Calculated properties

formula; space group; case; method; remark; result; measured
Mo2S2SeTe; -; sheet, +0.8% biaxial strain in its plane; MGGAC; -; "absorptance of the freestanding film at 589 nm 7.151 %; absorptance of the freestanding film at 193 nm 14.17 %"; -
orthorhombic NbV₂W₉; Immm, No. 71; -; HSE12s; -; calculated electronic band gap 0.00 eV; -
rhombohedral TiWCSi; R3m, No. 160; -; PET-MAD-S 1.6 (machine-learned potential); -; cell volume per atom 12.9 Å³ per atom; -
tetragonal ordered Sn₀.₂₅Ge₀.₅Si₀.₂₅O₂; P4̄, No. 81; -; PBEsol; doubtful; hole effective mass (harmonic mean over directions) 4.211 mₑ; -
K2Hg2STeSe; Cm; -; PBEsol; -; formation enthalpy -0.61 eV/atom; -
monoclinic SnGe₄C; Cm, No. 8; -0.5% uniaxial strain along [001]; MS0; -; density of states within about 0.2 eV of the Fermi energy 0.090 states/eV per atom; -
HfZrTi2Pd4Cu4Ga4; I-42m; at 7.5 GPa; r²SCAN; -; cell volume per atom 14.3 Å³ per atom; -
SnF4; C2/c; at 2 GPa; HSE06+D3; -; calculated direct band gap 5.537 eV; -
monoclinic SbB₃P₃As; Cm, No. 8; -; vdW-DF-C09; -; density of states within about 0.2 eV of the Fermi energy 0.176 states/eV per atom; -
4H-silicon carbide; -; +3% shear strain between [1-100] and [11-20]; BLYP; -; hole effective mass (harmonic mean over directions) 0.709 mₑ; unstrained SiC (4H, P63mc): hole mass = 1 m_e (density-of-states)
hexagonal VZnGa; P6₃/mmc, No. 194; at 1.5 GPa; PBEsol; -; cell volume per atom 13.7 Å³ per atom; -
monoclinic ordered Hf₀.₅Zr₀.₅O₂; P2₁/c, No. 14; -; PBEsol; -; "ρ 7.369 g/cm3; nearest-neighbor distance averaged over all atoms 2.079 Å; unit-cell edge length a 5.807 Å; lattice parameter b 4.832 Å; lattice parameter c 5.806 Å; conventional unit cell angle β 112.6 deg"; -